Calculated properties

Calculations on a surface W atom (bonded to 6 C; 2.8 Å below the surface's top heavy atom; one of 12 alike) of bare WC(0001), ending in W with RPBE ΔSCF on r²SCAN+rVV10 geometries (remark: its lab check passed, but had no case like this; the slab is probably too thin, so it may be 0.4 eV off) yield a W 4f7/2 binding energy shift relative to the substrate peak of 0.36 eV. Calculations on CH on a tetragonal MoSi2(110) surface terminated by both Mo and Si atoms with rev-vdW-DF2 yield a smallest bond length between C of the adsorbate and Si of the surface of 1.83 angstrom, a smallest bond length between C of the adsorbate and Mo of the surface of 2.46 angstrom and an internal C-H bond length of the adsorbate of 1.10 angstrom. With RPBE, we obtain for O at the Σ11 (113)[1-10] symmetric tilt grain boundary in fcc Ir (1.17 solute atoms per nm²) (remark: the same calculation in r2SCAN missed its lab check) a minimum segregation energy over all sites, relative to the most stable bulk Ir site (negative if bound) of -0.64 eV. Calculations on 2H-WSe2 (P63/mmc) with Nb on 2% of the W sites (3.2×10²⁰ cm⁻³) (bulk layered crystal, periodic array of neutral dopants, at the undoped r2SCAN+rVV10 lattice, no spin-orbit coupling) with TASK on r²SCAN+rVV10 geometries (remark: not checked against measurements) yield a hole Fermi energy E_v − E_F of the undoped host at equal hole density in the rigid-band approximation of 0.210 eV and a Fermi-level DOS of the undoped crystal in the rigid-band approximation (RBA) at the same hole density p of 2.4e+21 per eV per cm³. Calculations on GaEt3 adsorbed on bare W(110) (intact molecule, surface coverage 0.88 nm^-2) with r²SCAN+rVV10 (remark: at best metastable, as a reacted form is lower in r2SCAN+rVV10) yield a surface distortion energy of 0.24 eV, a molecular deformation energy on adsorption of 0.70 eV, an adsorbate-slab interaction energy, excluding deformation energies of -3.45 eV and a non-local van der Waals contribution to the adsorption energy of -0.88 eV. Calculations on the point defect P_i in α-Al2O3 (q = +3) with r2SCAN yield a P-O bond length (3 nearest O atoms) of 1.59 angstrom, a harmonic phosphorus–oxygen stretch constant for the 3 closest oxygen atoms of 24.9 eV/Å², a shortest P–Al interatomic distance of 2.22 angstrom and a bond-stretching force constant k between P and its nearest Al neighbor of 16.5 eV/Å². With RPBE, we obtain for Au (Fm-3m) (under (001)[110] shear, all other stress components relaxed) a true shear stress at a shear strain of 1.4% of 0.29 GPa, a true shear stress at a shear strain of 3.5% of 0.70 GPa and a true shear stress at a shear strain of 7% of 1.19 GPa. With ωB97M(2)//PBE0-D3(BJ), we obtain for the gas-phase reaction SeI → Se + I (remark: spin-orbit coupling is treated only roughly) a bond dissociation enthalpy at 298 K of 188.7 kJ mol⁻¹.